[harmonic transition-state theory on optB88-vdW//rev-vdW-DF2] the reaction CCHCHCC* → CHCC* + CHC* on Ru(10-15) (remark: the same calculation in rev-vdW-DF2 missed its lab check on barriers): lg(k_fwd/s⁻¹) at 200 °C = 2.6, lg(k_fwd/s⁻¹) at 300 °C = 4.4, lg(k_fwd/s⁻¹) at 400 °C = 5.8, log10 of the reverse reaction rate per site in s⁻¹ at unit coverages and 300 °C = 2.8
[harmonic transition-state theory on r²SCAN+rVV10//rev-vdW-DF2] the reaction (Cp)* → CHCHCHCHCH* on Mo(110) (remark: the same calculation in rev-vdW-DF2 missed its lab check on barriers): lg(k_fwd/s⁻¹) at 200 °C = 6.6, lg(k_fwd/s⁻¹) at 300 °C = 7.7, lg(k_fwd/s⁻¹) at 400 °C = 8.4, log10 of the reverse rate coefficient in s⁻¹ at 300 °C = 2.0